Calculations on a Si atom (bonded to 4 Br, and to O of the surface) of intact adsorbed SiBr4 on Ru(0001)-p(2×2)-O (θ = 1/4, hcp sites) (areal coverage of 0.99 per square nanometer) with r2SCAN+rVV10 (remark: at best metastable, as a reacted form is lower) yield a d_min(Si–Br) of 2.24 Å, a longest Si–Br bond length of 2.43 Å, a d(Si–O_surf) of 1.67 Å and a height relative to the topmost heavy atom of the surface before adsorption of 1.7 Å.